Q: What does GGA-PBE give for Mg6As2BiSb (space group Ama2)?
A: The energy relative to the Fmm2 order is 4.987 meV/atom.

Task: estimate the SCAN result for Tl2Ga2SeTe3 (space group Pma2) (remark: doubtful: it includes the strain energy of another functional's geometry).
Answer: energy relative to the Fmm2 order 0.677 meV/atom

Task: estimate the PBE+D3 result for Ga2Al2Sb3As (space group C2) (remark: doubtful: it includes the strain energy of another functional's geometry).
Answer: energy relative to the Fmm2 order -0.950 meV/atom

Q: What does r2SCAN+SOC give for Li3PS2Se2 (space group P-42m) (Cmm2 order with 57% unlike pairs) (remark: doubtful: it includes the strain energy of another functional's geometry)?
A: The energy relative to the Fmm2 order is -20.76 meV/atom.

Q: What does LDA give for Ga4TeSeS2 (space group Ama2) (remark: doubtful: it includes the strain energy of another functional's geometry)?
A: The energy relative to the Fmm2 order is -8.554 meV/atom.